Computed values

1. B₄Al₃NAs₆ in R3m: r2SCAN theoretical energy band gap 0.00 eV
2. Mg₂TiS₄ in P-3m1: HSE06 theoretical energy band gap 2.47 eV
3. AlSBr in R3m: GW (G0W0 from r²SCAN) theoretical energy band gap 4.69 eV
4. PtIn₂SnO₆ in R3: MGGAC theoretical energy band gap 0.00 eV
5. W2Nb3Ni in Pmmm, on the lattice of W2Mo3Ni: HSE06 theoretical energy band gap 0.00 eV
6. PbSnZn₂S₄ in R3m: PBEsol theoretical energy band gap 0.00 eV
7. C₆H₈As₂ in P2₁/c: HSE06+D3(BJ) theoretical energy band gap 1.73 eV
8. Nb₂Fe₃Co in P6₃/mmc: r2SCAN theoretical energy band gap 0.00 eV
9. GaAl₃P₄ in Pmm2, +1.5% isotropic strain within the (100) plane: HSE06 theoretical energy band gap 2.19 eV
10. Ba₂Cu₂PAs in P-6m2, +3% isotropic strain within the (10-10) plane: rSCAN theoretical energy band gap 0.00 eV
11. Ga₄N₂PAs in Pmm2: HSE06+D3(BJ) (remark: doubtful) theoretical energy band gap 0.28 eV
12. cubic KTO: HSEsol theoretical energy band gap 3.41 eV [observed: band gap 3.5 eV (perovskite)]
13. CoZn₃ in I4/mmm, in the CoNi₃ lattice: HISS theoretical energy band gap 0.00 eV
14. SrNiPdGe in P-6m2: BEEF-vdW theoretical energy band gap 0.00 eV
15. W4Se5Te3 in P3m1, +2% biaxial strain in the (0001) plane: rev-vdW-DF2 theoretical energy band gap 0.00 eV
16. Ag3LaGa2O6 in C2/m, +1% uniaxial strain along [100]: HSE06 theoretical energy band gap 2.24 eV